Computed values

With harmonic transition-state theory on RPBE//rev-vdW-DF2, we obtain for the reaction CH2C(O)O* + O* → CHC(O)O* + OH* on the Mo(110) surface a log10 of the forward rate constant in s⁻¹ (200 °C, per site at unit coverages) of -3.3, a log10 of the forward rate constant in s⁻¹ (300 °C, per site at unit coverages) of -0.5, a log10 of the forward rate constant in s⁻¹ (400 °C, per site at unit coverages) of 1.5 and a log10 of the backward rate constant in s⁻¹ (300 °C, per site at unit coverages) of 7.0. Calculations on the reaction CH3C(C)C(CH3)O* → CH3C(C)C(CH2)O* + H* on Ru(0001) with harmonic transition-state theory on optB88-vdW//rev-vdW-DF2 (remark: the same calculation in rev-vdW-DF2 missed its lab check on barriers) yield a log10 of the forward rate constant in s⁻¹ (200 °C) of 6.5, a log10 of the forward rate constant in s⁻¹ (300 °C) of 7.5, a log10 of the forward rate constant in s⁻¹ (400 °C) of 8.2 and a log10 of the backward rate constant in s⁻¹ (300 °C, per site at unit coverages) of 6.2.